First-principles data

Task: estimate the v2-sregTM result for the Ga_Cr defect in Cu3CrSe4 (space group P-43m) (1 in 4).
Answer: density of states within about 0.4 eV of the Fermi level 0.548 states/eV per atom, spin polarisation near the Fermi level 25.96 %, net spin moment of the cell 1.599 μB and largest spin moment on one atom 1.173 μB

Task: estimate the HSE06 result for the (100) surface of RbMnSe2 (space group I-4m2) (3.9 Å film).
Answer: theoretical band gap 0.00 eV

Q: What does r2SCAN give for the Sr_La defect in lanthanum iron garnet (Fe5La3O12) (1 in 12)?
A: The net spin moment of the cell is 99 μB and the largest spin moment on one atom is 4.115 μB.

Q: What does PET-OMAD-S (machine-learned potential) give for W9V2Nb (space group Immm)?
A: The volume is 15.4 Å³ per atom.

Task: estimate the r2SCAN result for Cs6Tl3Ti3Br16Cl2 (space group Cm) (middle pair).
Answer: net spin moment of the cell 3 μB and largest spin moment on one atom 0.909 μB

Task: estimate the PBEsol result for the (10-11) surface of Co3Al4 (space group R-3m) (3.4 Å film).
Answer: surface energy 2.30 J/m²

Task: estimate the r2SCAN result for a Ga5Ge(100) slab (space group Cmmm) (11.7 Å film).
Answer: work function 4.32 eV

Q: What does PBEsol give for InCdIrSr2 (space group Cm)?
A: The density of states within about 0.4 eV of the Fermi level is 0.618 states/eV per atom and the energy of mixing from Sr2IrCd2 and Sr2IrIn2 in the C2/m structure is 5.941 meV/atom.

Q: What does rVV10 give for the Sb_Si defect in hexagonal Ti5Si3 (1 in 18) (remark: doubtful: it includes the strain energy of another functional's geometry)?
A: The substitution energy is 1.15 eV.

Task: estimate the HSE06 result for a Ni4Co4Fe(001) slab (space group I4/mmm) (5.2 Å film) (remark: doubtful: it includes the strain energy of another functional's geometry).
Answer: surface energy 1.67 J/m²

Q: What does HISS give for the Tl_Ga defect in SnGaAuZr (space group Pmmm) (1 in 8)?
A: The density of states within about 0.4 eV of the Fermi level is 0.345 states/eV per atom.

Q: What does r2SCAN give for Ga substituting for Pt (site 1 of 3) in Pt3Ni2CuAl9 (space group P3m1) (1 in 9)?
A: The lattice constant a is 4.153 Å, the lattice constant c is 15.07 Å, the mean distance from the doped site to its 11 nearest neighbours is 2.681 Å and the change in volume per atom is 0.362 %.

Q: What does DSH give for 6H-ZnS (space group P63mc)?
A: The theoretical widest gap near the Fermi level is 3.954 eV and the theoretical gap between filled and empty levels is 3.954 eV.
In experiments on it, the band gap is 3.84 eV (6H).

Task: estimate the Stillinger-Weber (force field) result for Cd2Hg6SeS3Te4 (space group Pm).
Answer: bulk modulus 48 GPa

Task: estimate the r2SCAN result for the neutral Hf_Pd defect (site 2 of 3) in In4Pd5Hf (space group P4/mmm) (40-atom cell, from the pure elements).
Answer: formation energy 1.52 eV

Task: estimate the rev-vdW-DF2 result for the neutral Sn_Pt defect in Sn4PdPt (space group P4/mmm) (24-atom cell, from the pure elements) (remark: doubtful: it includes the strain energy of another functional's geometry).
Answer: formation energy 2.83 eV